Computed values

Calculations on zinc blende AlN co-doped with 8.33% Zn and 4.17% V on the cation sites (fully relaxed Al42Zn4V2N48 supercell, one special quasi-random structure) with r2SCAN+rVV10 yield a V/N_cation of 21.13 Å^3. With r2SCAN+rVV10, we obtain for Hf0.5Zr0.5O2:Ce (Pca2₁, Ce on 6.25% of cation sites) ((001) film, biaxial strain ε = -1%, one Hf15Zr15Ce2O64 quasirandom cell, lowest-lying unconstrained +P to −P path found, 32 f.u.) a volume per cation at the transition state of 33.63 Å^3 and a calculated E_g (at the transition state) of 2.5 eV. Calculations on w-Al0.75Sc0.25N:Ga with Ga at 33.3% of cation sites (zero pressure, single Al20Ga16Sc12N48 SQS realization, uniform (no nucleation or domain walls) switching through the layered hexagonal structure) with r2SCAN+rVV10 yield a volume per cation at the transition state of 22.01 Å^3, an axial ratio c/a of the saddle-point configuration of 1.288 and a calculated E_g (at the transition state) of 2.4 eV. Calculations on Gd-substituted polar orthorhombic Hf0.5Zr0.5O2 with Gd on 12.5% of cation sites and 3.12% of the O sites vacant to compensate it (fully relaxed Hf14Zr14Gd4O62 supercell, one special quasi-random structure) with r2SCAN+rVV10 yield a V/N_cation of 34.41 Å^3 and a mean polar shift of the anions from ideal fluorite positions of 0.238 Å. Calculations on polar orthorhombic (Pca21) Hf0.5Zr0.5O2 with Ba on 3.12% of the cation sites and compensating vacancies on 1.56% of the O sites (stress-free, one quasi-random Zr16Hf15BaO63 cell) with r2SCAN+rVV10 yield a V/N_cation of 33.83 Å^3 and a mean polar shift of the anions from ideal fluorite positions of 0.290 Å. Calculations on Sb-substituted polar orthorhombic HfO2 with Sb on 18.8% of cation sites and 4.69% of the O sites vacant to compensate it (zero stress, single Hf26Sb6O61 SQS cell, homogeneous polarization switching with polar and spacer layers interchanged) with r2SCAN+rVV10 (remark: another path to the same state is lower) yield a volume per cation at the transition state of 35.29 Å^3 and a calculated E_g (at the transition state) of 3.0 eV. With r2SCAN+rVV10, we obtain for Hf0.5Zr0.5O2, tetragonal, S.G. P42/nmc, 6.25% of cation sites occupied by C (fully relaxed Hf15Zr15C2O64 supercell, one special quasi-random structure) (remark: the tetragonal cell is distorted, and is tetragonal only on average) a V/N_cation of 33.47 Å^3. With r2SCAN+rVV10, we obtain for wurtzite Al0.75Sc0.25N with La on 8.33% of the cation sites ((0001) film at 0% biaxial strain, one quasi-random Al32Sc12La4N48 cell, uniform polarization reversal through the layered hexagonal structure) a volume per cation at the transition state of 22.06 Å^3, an axial ratio c/a of the saddle-point configuration of 1.428 and a calculated E_g (at the transition state) of 1.9 eV.